First-principles data

1. monoclinic Li2AgPaS4 in P2/m: r²SCAN hull distance 30 meV per atom, cohesive energy 4.41 eV per atom, crystal density 5.06 g/cc, E_form (SOC) -1.390 eV per atom
2. Sr2Pt3O9 in I23: r²SCAN Bader partial charge averaged over Sr sites 1.69 e, Bader partial charge averaged over Pt sites 1.75 e, Bader partial charge averaged over O sites -0.96 e
3. rhombohedral CuVS2 in R3m: r²SCAN magnetic moment per atom 0.00 Bohr magnetons per atom
4. cubic LiBa4Pa3S12 in Im-3m: r²SCAN+rVV10 VB1–VB2 splitting 0.00 eV
5. orthorhombic ScCoSi2 in Immm: r²SCAN average volume per atom 14.5 Å³/atom
6. ErCoO3 perovskite: r²SCAN+U shear modulus 115 GPa, Young modulus 296 GPa, Poisson ratio 0.28, crystal density 9.08 g/cc, modulus of hydrostatic compression 229 GPa, universal anisotropy factor A_U 0.30
7. rhombohedral Y4Ir2Zn in R-3m: r²SCAN Bader partial charge averaged over Y sites 1.55 e, Bader partial charge averaged over Ir sites -2.69 e, Bader partial charge averaged over Zn sites -0.83 e
8. monoclinic Co3(BO3)(PO4) in Cm: r²SCAN+U shifted to the HSE06 gap refractive index for 589 nm light polarised parallel to the b-axis 1.76, index of refraction at 17° to the a-axis for a wavelength of 589 nm 1.78, refractive index n for 589 nm light polarised at 47° to the c axis 1.79